DFT results

crystal  space group  case  theory  calculated band-gap energy [eV]  observed
tetragonal MgNaAgSnS₄  I-4  +0.8% uniaxial strain along [001]  GLLB-SC  3.12  -
trigonal B₆P₂AsSb₃  P3m1  -1.6% biaxial strain in the (10-10) plane  HISS  0.60  -
NiZrF6  Fm-3m  -0.75% biaxial strain in the (001) plane  hybrid DFT (HSE06)  6.32  -
CsC8  P6/mmm  -  hybrid DFT (HSE06)  0.00  CsC8 (phase not stated): band gap = 0 eV (a metal, no gap)